ruthenium monosilicide in Pm-3m, in shear on (123) along [11-1], other stresses relaxed by DFT-r2SCAN => shear modulus (at small strain) 128 GPa
BeTe in F-43m, in shear on (111) along [-1-12], other stresses relaxed by DFT-r2SCAN => shear modulus (at small strain) 36 GPa
aluminum monophosphide in F-43m, in shear on (111) along [11-2], other stresses relaxed by DFT-r2SCAN => shear modulus (at small strain) 42 GPa
hafnium diboride in P6/mmm, AlB2-type structure, in shear on (10-10) along [-12-10], other stresses relaxed by DFT-r2SCAN => shear modulus (at small strain) 278 GPa